First-principles data

Q: What does r²SCAN+rVV10 give for the reaction H2O(g) → OH* + H* (dissociative adsorption; OH goes to the Ga atom and H to the As atom) at two top atoms that face each other across a trough (bare Ga and bare As) on clean (110) face of GaAs (1.35 nm² cell)?
A: The TS distance between the O and Ga atoms that become bonded is 1.91 Å, the TS distance between the H and As atoms that become bonded is 1.63 Å, the R(O-H) in the transition-state geometry, bond broken is 1.58 Å and the lower bound on the imaginary mode frequency at the first-order saddle point is 507 cm-1.

Q: What does r²SCAN-D4/SMD//B3LYP-D4 give for the aqueous cleavage of the Ge-Si bond of GeH2(SiH3)-SiH3 (a cluster model of SiGe) by HF with H3O⁺ (3 further explicit waters, etchant at 1 mol/L, its parts already together, dissociative path) (remark: this method missed its lab check; the change with temperature is unreliable; ωB97M-V's barriers for Ge and SiGe are far above those from measured etch rates)?
A: The log10 of the reaction rate per bond in 1/s from the Eyring equation at 80 °C with the preassociated etchant complex at 1 M is -14.8.

Task: estimate the LC-ωPBE-D3(BJ)/SMD//B3LYP-D4 result for the cleavage of the W–O bond by aqueous HF₂⁻ in the WO₂(OH)-OWO₂OH cluster model of WO₃ (6 further explicit waters, etchant at 1 mol/L, an alternative to the lowest path found, a path on which the metal first binds the new group) (remark: this method missed its lab check; the metal has fewer neighbors than in many solids, so may react far more easily than its film; the metal may hold too few waters; ωB97M-V's barriers on metals are below measured ones; forms with a further bridge, which can be much lower, were left out).
Answer: ΔG‡ at 25 °C (maximum rise in G from the reactants or any prior minimum) 56.3 kJ mol⁻¹

Task: estimate the r²SCAN + T-matrix and Boltzmann transport result for Co_Ga in wurtzite GaN (charge +2, no free-carrier scattering, 1e20 defects/cm³) (remark: this method missed its lab check on dopants that give free carriers; the defect's scattering is probably a little low; the change in the bonds probably reaches beyond the atoms calculated).
Answer: ⟨τph-def⁻¹⟩ at 1 THz 0.0086 ns⁻¹, ⟨τph-def⁻¹⟩ at 1.5 THz 0.056 ns⁻¹, ⟨τph-def⁻¹⟩ at 2 THz 0.23 ns⁻¹, ⟨τph-def⁻¹⟩ at 3 THz 2.0 ns⁻¹, ⟨τph-def⁻¹⟩ at 4 THz 11 ns⁻¹ and ⟨τph-def⁻¹⟩ at 6 THz 53 ns⁻¹

Q: What does r²SCAN+rVV10 give for a C atom (bonded to 3 H and C) of intact adsorbed acetic acid on hydroxylated α-Al₂O₃(0001) surface with 5.1 terminal and 5.1 bridging OH groups per nm² (coverage 0.73 per nm²) (remark: a bond of the surface opens)?
A: The smallest bonded C–H distance is 1.08 Å, the longest C–H bond is 1.09 Å, the carbon–carbon bond length is 1.48 Å and the Δz above the uppermost heavy atom of the adsorbate-free surface is 1.2 Å.

Q: What does harmonic transition-state theory on RPBE//rev-vdW-DF2 give for SiHCl₃* → SiHCl₂* + Cl* on CoSi(100) (Co/Si-terminated) with 3.2 nm⁻² of preadsorbed N,N'-dimethylacetamidinate (1.56 nm² cell, Me-amd: N,N'-dimethylacetamidinate) (remark: the layer has a lower arrangement that the search missed; the barrier may be too low, as DFT didn't follow the whole path)?
A: The log10 kf(200 °C) in s⁻¹ is 0.3, the log10 kf(300 °C) in s⁻¹ is 2.4, the log10 kf(400 °C) in s⁻¹ is 3.9 and the log₁₀ of the reaction probability per gas-surface collision at 300 °C, without blocking by the layer is -14.4.

Q: What does GGA-PBEsol give for the band of the Si-H stretch of SiH bonded to two Cl and Ge (one mode per cell) at the reacting site after the step SiHCl3(g) → SiHCl2* + Cl* (at two bonded surface atoms (bare Ge and bare Ge)) on otherwise H-saturated Si(110) surface (1.3 nm² cell) (remark: not checked against measurements; the product may have lower forms)?
A: The integrated IR absorption intensity per cell, polarised along the surface normal is 0.0 km/mol.

Task: estimate the ωB97M-V/SMD//B3LYP-D4 result for the aqueous cleavage of the Si-O bond of Si-OH at a corner of the cage Si4O6, whose other corners bear H (a cluster model of SiO2) by F⁻ (3 further explicit waters, etchant at 1 mol/L, an alternative to the lowest path found, associative path) (remark: this method missed its lab check).
Answer: ΔG‡ at 25 °C (maximum rise in G from the reactants or any prior minimum) 115.5 kJ mol⁻¹

Q: What does RPBE on rescaled r²SCAN geometries give for brittle cleavage along a (001) sheet of W solutes occupying Mo lattice sites in MoSi₂ in I4/mmm (C11b structure, 2.44 W per nm² or 1 per 4 primitive cells of the plane, neutral cell, cut between atomic planes 1.33 Å apart, with Si outermost on both sides) (remark: not checked against measurements)?
A: The change in rigid work of separation per W atom relative to the pure crystal is 0.11 eV, the σ_max of the rigid traction–separation curve (estimated at the r²SCAN peak position) is 32.5 GPa and the relative change in maximum cleavage stress with respect to the pristine crystal, estimated at the separation where the r²SCAN traction peaks is 0.8 %.

Q: What does harmonic transition-state theory on r²SCAN+rVV10//rev-vdW-DF2 give for CH₃CH₂I* → CH₂CH₂I* + H* on Mo(110) precovered with 8.9 Cl/nm² (1.12 nm² cell) (remark: the same calculation in rev-vdW-DF2 missed its lab check on clean surfaces' barriers; the barrier may be too high, as the path starts above the reactants' lowest state; the layer rearranges into a higher form than its reference, and a lower one may exist)?
A: The log10 kf(200 °C) in s⁻¹ is -4.5, the log10 kf(300 °C) in s⁻¹ is -1.7, the log10 kf(400 °C) in s⁻¹ is 0.3 and the log₁₀ of the reaction probability per gas-surface collision at 300 °C, without blocking by the layer is -15.0.

Q: What does ωB97M-V/SMD//B3LYP-D4 with 12 explicit outer waters give for aqueous [Zr(C2H3O3)(OH)(H2O)5]²⁺ (dodecahedral, singlet, ligand bound by 1 alcohol OH and 1 carboxyl O, protonated at coordinated alcohol O; ligand, in any protonation state: glycolate)?
A: The net IAO charge on the outer-sphere waters is 0.69 e.

Q: What does rev-vdW-DF2//r²SCAN+rVV10 give for the removal of one surface atom as H2O(g) on fluorinated monoclinic HfO2(001), with 7.6 bridging F per nm², after adsorbing 7.6 HF per nm² (1.05 nm² cell) (remark: not checked against measurements; a rebuilt layer, which a real surface needn't reach; an upper bound; the starting surface has a lower form)?
A: The energy required for removal at the least strongly held site found, any ligands being taken from the surface is 0.94 eV.

Task: estimate the r²SCAN-D4//ωB97X-D3(BJ) result for the gas-phase protolysis WH2Cp2 + CH3C(O)OH → WH2(CH3C(O)O)Cp + CpH (remark: the same calculation in ωB97M-V missed its lab check on activation energies).
Answer: ΔH‡ (298 K, singlet path, vs. separated reactants) 126.1 kJ mol⁻¹

Q: What does ωB97M-V//r²SCAN+rVV10 give for the reaction Cu(PMe3)* + Cl* → Cu vacancy + CuCl(PMe3)(g) at a top Cu atom (originally bonded to 3 Cl) on (110) surface of CuCl (1.60 nm² cell) (remark: not checked against measurements; the whole slab distorted, so it may not be the real surface)?
A: The etch product desorption energy is 1.96 eV.

Q: What does r²SCAN+rVV10 give for the reaction O-H* + AlMe3 → O-AlMe2* + CH4 (first ligand exchange) on dried amorphous SiO2, with strained, exposed Si and 1.4 free OH per nm² (1.45 nm² cell) (remark: one patch of a glass that a learned potential made)?
A: The bond distance of the new Al-O bond in the product state is 1.74 Å.

Q: What does rev-vdW-DF2 give for a heterobilayer of HfSSe over GaSe, AbbA BcA stacked, with the HfSSe layer's Se, Hf and S planes in that order going up (sites lettered from the bottom, anions in capitals, strained to a common lattice) (remark: not checked against measurements)?
A: The electrostatic potential jump from the vacuum below to the vacuum above is -25.7 mV, the rigid-layer shear mode frequency is 14.1 cm-1 and the LB mode frequency (rigid-layer approximation) is 27.6 cm-1.